Simulation summary

the study of adsorption in HSE06 (starting from r2SCAN's structures) gives the (001) Ba2CuTaNb2O10 surface in P4/mmm, #123 (slab: large) an adsorption energy of H2O by HSE06 of -0.79 eV, an adsorption energy of NH3 by HSE06 of -1.21 eV and an adsorption energy of H2O less that of NH3 by HSE06 of 0.41 eV.

the study of adsorption in HSE06 (starting from r2SCAN's structures) gives the (101) surface of rutile PdF2 in P42/mnm (slab: large) an adsorption energy of H2O by HSE06 of -0.94 eV.